| Compound | Space group | Case | Theory | Surface energy per unit area [J m-2] |
|---|---|---|---|---|
| (110) L12-ordered Fe$_{3}$Pt surface | - | outermost layer a half-occupied layer of Fe, subsurface FePt | r2SCAN | 2.22 |
| pilsenite (Bi$_{4}$Te$_{3}$) | R$\bar{3}$m | (10$\bar{1}$4)-oriented surface, outermost layer a half-occupied layer of Te, subsurface Bi | r2SCAN+rVV10 | 0.50 |
| (100) OSc$_{2}$Zr surface | Cmmm | outermost layer OSc2Zr, subsurface OSc2Zr | r2SCAN | 1.30 |
| Hf3Te2 | I4/mmm | (001) surface, ending in Te over Hf | r2SCAN+rVV10 | 0.23 |
| La3Au4Ge4 | Immm | (100) surface, ending in La3Au4Ge4 over La3Au4Ge4 | r2SCAN | 1.22 |
| (10$\bar{1}$0) SeV surface | P6$_{3}$/mmc | outermost layer Se, subsurface 2 V | r2SCAN | 0.99 |
| La2N2Se | C2/c | (101) surface, ending in La over N2Se | r2SCAN | 0.65 |
| (010) BiGeS$_{5}$Sr$_{2}$ surface | Cmc2$_{1}$ | outermost layer S, subsurface Bi | r2SCAN+rVV10 | 0.65 |
| (010) Ba$_{6}$Ga$_{2}$O surface | P2$_{1}$/c | outermost layer Ba, subsurface Ba and Ga | r2SCAN | 0.35 |
| (111) B1 SbTh surface | - | outermost layer a half-occupied layer of Th, subsurface Sb | r2SCAN+rVV10 | 1.65 |
| (110) C$_{4}$NbTi$_{4}$ surface | I4/m | outermost layer a half-occupied layer of Nb, subsurface TiC | r2SCAN | 2.88 |
| Ce2NiGa10 | I4/mmm | (107) surface, ending in Ga over 2 Ga | r2SCAN | 0.92 |
| rock-salt CdS | Fm-3m | (311) surface, ending in half a plane of S over Cd | r2SCAN | 0.49 |
| Y4MgAg2Zn | R-3m | (11-20) surface, ending in Y4MgAg2Zn over Y4MgAg2Zn | r2SCAN | 1.04 |
| (011) AgAuF$_{5}$ surface | P$\bar{1}$ | outermost layer F, subsurface F and AgAuF | r2SCAN | 0.21 |
| (0001) F$_{3}$Y surface | P$\bar{3}$c1 | outermost layer 3 F, subsurface F | r2SCAN | 0.63 |